DFT results

1. VPS3 (space group C2/m): r2SCAN meta-GGA density 2.92 g cm⁻³, E_hull (compound itself excluded from the hull) -43 meV per atom, cohesion energy 4.17 eV/atom
2. KZn4Sb3 (space group P4/mmm): r²SCAN+rVV10 density 5.38 g cm⁻³, E_hull (compound itself excluded from the hull) 26 meV per atom, cohesion energy 2.19 eV/atom, total density of states (TDOS) at EF 0.12 per eV per atom
3. BaPbAs (space group P4/nmm): r2SCAN meta-GGA density 6.52 g cm⁻³, cohesion energy 3.47 eV/atom, total density of states (TDOS) at EF 0.38 per eV per atom
4. Sn3Ir2Te3 (space group R-3): r2SCAN meta-GGA density 8.93 g cm⁻³, E_hull (compound itself excluded from the hull) 39 meV per atom, cohesion energy 4.27 eV/atom
5. PbBiAuO2 (space group Cmcm): r²SCAN+rVV10 density 11.25 g cm⁻³, cohesion energy 3.87 eV/atom
6. Li2ZnSiS4 (space group Pc): r2SCAN meta-GGA density 2.52 g cm⁻³, E_hull (compound itself excluded from the hull) -26 meV per atom, cohesion energy 3.82 eV/atom
7. HfTi2N3Cl3 (space group Pmmn): r2SCAN meta-GGA density 4.23 g cm⁻³, E_hull (compound itself excluded from the hull) 20 meV per atom, cohesion energy 5.68 eV/atom
8. HoScO2Br2 (space group Pmmn): r²SCAN+rVV10 density 5.54 g cm⁻³, E_hull (compound itself excluded from the hull) 12 meV per atom
9. CaPtF4 (space group I4/mcm): r2SCAN meta-GGA density 6.29 g cm⁻³, E_hull (compound itself excluded from the hull) 97 meV per atom, cohesion energy 4.57 eV/atom
10. SnGeS2 (space group R3m): optB86b-vdW density 4.76 g cm⁻³, E_hull (compound itself excluded from the hull) 52 meV per atom
11. FeF3 (space group Fd-3m): r²SCAN+U+rVV10 density 2.72 g cm⁻³, E_hull (compound itself excluded from the hull) 52 meV per atom [observed: FeF3 (D0_12, R-3c): density = 3.52 g/cm³]
12. Li2EuYbH6 (space group P4/mmm): r2SCAN meta-GGA density 5.92 g cm⁻³, E_hull (compound itself excluded from the hull) 34 meV per atom, cohesion energy 2.71 eV/atom, total density of states (TDOS) at EF 0.15 per eV per atom
13. NaAgPO4 (space group Pccm): r2SCAN meta-GGA density 3.57 g cm⁻³, cohesion energy 4.44 eV/atom
14. (PH3S)(PH3Se) (space group P-1): r²SCAN+D4 density 1.94 g cm⁻³, E_hull (compound itself excluded from the hull) 31 meV per atom
15. CeIrSi2 (space group Cmcm): r2SCAN meta-GGA density 8.70 g cm⁻³, E_hull (compound itself excluded from the hull) 6 meV per atom, cohesion energy 6.11 eV/atom, total density of states (TDOS) at EF 0.93 per eV per atom
16. Rh3Be4 (space group R-3): r2SCAN meta-GGA density 8.00 g cm⁻³, cohesion energy 5.15 eV/atom, total density of states (TDOS) at EF 0.306 per eV per atom
17. GdAlF6 (space group Fm-3m): DFT (PBE) density 3.70 g cm⁻³, E_hull (compound itself excluded from the hull) -4 meV per atom, cohesion energy 5.55 eV/atom
18. hexagonal CsMnF3 (space group P63/mmc): r²SCAN+rVV10 density 4.92 g cm⁻³, E_hull (compound itself excluded from the hull) -18 meV per atom, cohesion energy 4.41 eV/atom
19. Fr2CdSnPo4 (space group Fddd): r²SCAN+rVV10 density 6.77 g cm⁻³
20. CaEr6Pt2Po2 (space group Imm2): r2SCAN meta-GGA density 10.04 g cm⁻³, E_hull (compound itself excluded from the hull) 75 meV per atom, total density of states (TDOS) at EF 0.51 per eV per atom
21. NaHfFeH6 (space group F-43m), non-spin-polarized: DFT (PBE) density 6.37 g cm⁻³, cohesion energy 3.13 eV/atom, total density of states (TDOS) at EF 0.23 per eV per atom
22. RbOH (space group P2_1/m): r²SCAN+rVV10 density 3.50 g cm⁻³, E_hull (compound itself excluded from the hull) 22 meV per atom, cohesion energy 3.44 eV/atom [observed: density = 3.203 g/cm³ (284 K)]
23. Tl5Te3 (space group I4/mcm): DFT (PBE) density 8.66 g cm⁻³, E_hull (compound itself excluded from the hull) 7 meV per atom, cohesion energy 2.44 eV/atom, total density of states (TDOS) at EF 0.355 per eV per atom [observed: density = 9.29 g/cm³ (Cr5B3 type, X-ray density, X-ray diffraction)]
24. Li2Ni3F12 (space group R-3): r²SCAN+U density 4.10 g cm⁻³, E_hull (compound itself excluded from the hull) 26 meV per atom